Formula, System, Theory, Remark, Result
α-cristobalite SiO2(101) with 4.9 single silanols per nm², "reaction O-H* + O-AlMe2* → (O)2AlMe* + CH4 (later ligand exchange; following O-H* + AlMe3 → O-AlMe2* + CH4; the grafted Al is bonded to one O and one OH of the surface), 1.63 nm² cell", r²SCAN+rVV10, -, "E_HOMO (slab, vs. vacuum, before reaction) -6.67 eV; slab LUMO energy relative to vacuum before the reaction step -1.56 eV; outward dipole change Δμ per cell (TS − initial surface) 0.23 e Å"
dimerized Si(100)-(2×1) with one terminal Si-H bond per dimer atom, "etch step (*Si)2(*SiH)Si• + SF6(g) → (*Si)2(*SiH)SiF + SF5(g) (the dangling bond taking F from SF6), A_cell = 1.18 nm²", r²SCAN+rVV10, "its k-points omit Γ, so the gap may be too wide", "HOMO level of the slab before the etch step (E_vac = 0) -5.10 eV; lowest unoccupied level of the slab relative to the vacuum level before reaction -3.97 eV; highest occupied eigenvalue of the reacted slab, referenced to the vacuum level, with no gas-phase products present -5.44 eV"
β-Si3N4(0001) with 6.0 F and 6.0 NH per nm², "etch step (*N)2SiF2 + FNO(g) → (*N)SiF3 + *N(NO) (FNO breaking the Si-N back bond; once the site has reacted with 1 HF; the site also has a dative bond to *NH2), 1.50 nm² cell", r²SCAN+rVV10, one edge is a state of the slab's back, HOMO level of the slab before the etch step (E_vac = 0) -6.47 eV; lowest unoccupied level of the slab relative to the vacuum level before reaction -1.86 eV